GGA-PBE run on MgPd6Au (P4/mmm), +4.5% biaxial strain in the (110) plane finished: DOS within ~0.2 eV of E_F = 1.017 states/eV per atom
DFT-LDA run on ordered Ga0.25Al0.75Sb (Pmm2), at 4 GPa (remark: doubtful: the k-mesh, or the interpolation on it, may be too coarse) finished: DOS within ~0.2 eV of E_F = 0.457 states/eV per atom
WC run on full-Heusler Co2VSi finished: DOS within ~0.2 eV of E_F = 0.976 states/eV per atom, avg. Fermi velocity v_F = 1.897 10⁵ m/s, spin polarization near E_F = 36.71 %, maximum spin magnetic moment on a single atom = 1.011 μB
DFT-LDA run on IrPd2NiGe2 (P-4m2), +1.6% uniaxial strain along [001], other dimensions held finished: DOS within ~0.2 eV of E_F = 0.393 states/eV per atom